When Ga3NiSr3 in C2/m, No. 12 is calculated with DFT-r2SCAN, the computed electronic band gap is 0.0 eV.

We ran DFT-HSE06 on columbite cobalt niobate and found that its computed electronic band gap is 3.6 eV.

When FeGa2Cl8 in C2/c is calculated with DFT-HSE06, the computed electronic band gap is 3.9 eV.

When K2LiCoCl6 in P-3m1 is calculated with DFT-HSE06, the computed electronic band gap is 3.3 eV.